hybrid DFT (HSE06) gives Li2ZnSe2 [P-4m2] a theoretical band gap of 2.99 eV.
DFT (r2SCAN) gives the (112) surface of RbMoSbO6 [Ima2] an E_surf of 0.85 J m⁻².
DFT (r2SCAN) gives BaCuGaNa2Si3 [Pmn21] an E_f of -0.24 eV/atom.
an estimate of Ce³⁺'s light (r2SCAN+U ΔSCF and a learned potential's force constants) predicts that BCa2HN2 [Pnma] has an estimated Ce³⁺ Stokes shift of 0.49 eV and a predicted full width at half maximum of each of the two Ce³⁺ emission sub-bands at 300 K of 303 meV.